Task: estimate the HISS result for gold at an interstitial site (Auᵢ) in monoclinic HfO₂ (P2₁/c, #14) (net spin 0 μB at charge +3 and 1 μB at charge +2) (remark: one charge is never the lowest (negative U); the host also self-traps holes; such values missed their lab check).
Answer: PL FWHM (0 K, hole capture, initial charge +2) 0.61 eV